DFT results

Calculations on O$_{8}$S$_{2}$TcTl [R$\bar{3}$] with hybrid DFT (HSE06) yield a calculated minimum direct energy gap of 2.37 eV. Calculations on BeN$_{4}$Si$_{2}$Zn [I$\bar{4}$] with hybrid DFT (HSE06) yield a calculated minimum direct energy gap of 4.96 eV and a calculated E$_{g}$ (with SOC) of 4.79 eV. Calculations on GeS$_{4}$Sr$_{2}$ [Ama2] with hybrid DFT (HSE06) yield a calculated minimum direct energy gap of 3.75 eV and a calculated E$_{g}$ (with SOC) of 3.75 eV. With hybrid DFT (HSE06), we obtain for celestine (O$_{4}$SSr) a calculated minimum direct energy gap of 8.17 eV and a calculated E$_{g}$ (with SOC) of 8.09 eV. With hybrid DFT (HSE06), we obtain for Mn3In2Sb3O14 [C2/m] a calculated minimum direct energy gap of 2.13 eV and a calculated E$_{g}$ (with SOC) of 2.13 eV. Calculations on CdF$_{4}$Pd [I4/mcm] with hybrid DFT (HSE06) yield a calculated minimum direct energy gap of 3.37 eV and a calculated E$_{g}$ (with SOC) of 3.32 eV. Calculations on CaCeCl$_{6}$In [P$\bar{3}$1c] with hybrid DFT (HSE06) yield a calculated minimum direct energy gap of 4.45 eV. With hybrid DFT (HSE06), we obtain for BiK$_{3}$O$_{3}$ [I$\bar{4}$3m] a calculated minimum direct energy gap of 4.10 eV, a calculated E$_{g}$ (with SOC) of 3.93 eV and a calculated SOC-corrected minimum direct gap of 3.96 eV. Calculations on GaSe2 [P-1] with GW (G0W0@r²SCAN) yield a calculated minimum direct energy gap of 1.80 eV, a spectral weight of the quasiparticle peak at the VBM of 0.76, a QP renormalization factor Z$_{CBM}$ of 0.79, a calculated E$_{g}$ (with SOC) of 1.77 eV and a calculated SOC-corrected minimum direct gap of 1.79 eV. With hybrid DFT (HSE06), we obtain for BrPaSSe [P3m1] a calculated minimum direct energy gap of 2.19 eV, a calculated E$_{g}$ (with SOC) of 1.93 eV and a calculated SOC-corrected minimum direct gap of 2.01 eV. With hybrid DFT (HSE06), we obtain for Ge$_{2}$PaTe$_{6}$Tl$_{3}$ [C2/m] a calculated minimum direct energy gap of 1.41 eV, a calculated E$_{g}$ (with SOC) of 1.02 eV and a calculated SOC-corrected minimum direct gap of 1.28 eV. With hybrid DFT (HSE06), we obtain for CeCsO$_{7}$Ta$_{2}$ [P4/mmm] a calculated minimum direct energy gap of 2.81 eV. Calculations on C$_{22}$H$_{26}$CuF$_{6}$N$_{6}$O$_{2}$Si [P$\bar{1}$] with hybrid DFT (HSE06) yield a calculated minimum direct energy gap of 3.38 eV. With hybrid DFT (HSE06), we obtain for Tl3Y3PaS8 [R-3m] a calculated minimum direct energy gap of 1.95 eV. Calculations on Bi$_{3}$O$_{2}$S$_{3}$ [I4/mmm] with GW (G0W0@r²SCAN) yield a calculated minimum direct energy gap of 0.96 eV, a spectral weight of the quasiparticle peak at the VBM of 0.76, a QP renormalization factor Z$_{CBM}$ of 0.79, a calculated E$_{g}$ (with SOC) of 0.53 eV and a calculated SOC-corrected minimum direct gap of 0.53 eV. With hybrid DFT (HSE06), we obtain for GeLi$_{4}$MnO$_{6}$ [C2] a calculated minimum direct energy gap of 4.50 eV. With hybrid DFT (HSE06), we obtain for HfInIrNi [F$\bar{4}$3m] a calculated minimum direct energy gap of 0.92 eV. With hybrid DFT (HSE06), we obtain for C$_{15}$H$_{18}$O$_{4}$S [P$\bar{1}$] a calculated minimum direct energy gap of 5.06 eV and a calculated E$_{g}$ (with SOC) of 5.05 eV. Calculations on C$_{2}$F$_{5}$LaN$_{4}$Sr$_{3}$ [Cm] with hybrid DFT (HSE06) yield a calculated minimum direct energy gap of 5.65 eV and a calculated E$_{g}$ (with SOC) of 5.46 eV. Calculations on C$_{14}$H$_{14}$N$_{2}$O$_{2}$S [P$\bar{1}$] with hybrid DFT (HSE06) yield a calculated minimum direct energy gap of 3.46 eV and a calculated E$_{g}$ (with SOC) of 3.45 eV. With hybrid DFT (HSE06), we obtain for C$_{7}$H$_{6}$AgF$_{3}$N$_{2}$O$_{2}$ [P$\bar{1}$] a calculated minimum direct energy gap of 4.19 eV and a calculated E$_{g}$ (with SOC) of 4.06 eV. Calculations on Rb2Np2S5 [Cmce] with hybrid DFT (HSE06) yield a calculated minimum direct energy gap of 0.66 eV. With hybrid DFT (HSE06), we obtain for O$_{10}$SrV$_{4}$ [P$\bar{1}$] a calculated minimum direct energy gap of 2.53 eV. Calculations on AsO$_{4}$Sb [P2$_{1}$/m] with GW (G0W0@r²SCAN) yield a calculated minimum direct energy gap of 5.88 eV, a spectral weight of the quasiparticle peak at the VBM of 0.79, a QP renormalization factor Z$_{CBM}$ of 0.82, a calculated E$_{g}$ (with SOC) of 5.61 eV and a calculated SOC-corrected minimum direct gap of 5.85 eV. Calculations on Li$_{2}$NiPb$_{2}$PdSc$_{2}$ [P$\bar{4}$m2] with hybrid DFT (HSE06) yield a calculated minimum direct energy gap of 0.56 eV, a calculated E$_{g}$ (with SOC) of 0.33 eV and a calculated SOC-corrected minimum direct gap of 0.55 eV. With hybrid DFT (HSE06), we obtain for O$_{7}$Si$_{2}$VZr [C2] a calculated minimum direct energy gap of 3.09 eV. Calculations on K2NaNbO4 [I-4] with hybrid DFT (HSE06) yield a calculated minimum direct energy gap of 5.80 eV and a calculated E$_{g}$ (with SOC) of 5.67 eV. With GW (G0W0@r²SCAN), we obtain for AgGaSe$_{4}$Zn$_{2}$ [I$\bar{4}$2m] a calculated minimum direct energy gap of 1.99 eV, a spectral weight of the quasiparticle peak at the VBM of 0.77, a QP renormalization factor Z$_{CBM}$ of 0.80, a calculated E$_{g}$ (with SOC) of 1.91 eV and a calculated SOC-corrected minimum direct gap of 1.91 eV. Calculations on Ag$_{4}$GeO$_{5}$ [I4] with DFT (r2SCAN) yield a calculated minimum direct energy gap of 0.32 eV. With hybrid DFT (HSE06), we obtain for Cl$_{2}$DyGdS$_{2}$ [Pmm2] (remark: 4f levels left out) a calculated minimum direct energy gap of 3.79 eV. Calculations on H$_{4}$Rb$_{6}$S [Cmcm] with r²SCAN+rVV10 yield a calculated minimum direct energy gap of 2.76 eV. With hybrid DFT (HSE06), we obtain for C$_{12}$H$_{8}$CuN$_{6}$O$_{7}$ [C2/c] a calculated minimum direct energy gap of 3.86 eV.